GeBi2S2Te2 (I-4m2), at 4 GPa / DFT (PBEsol) / volume 25.3 Å³ per atom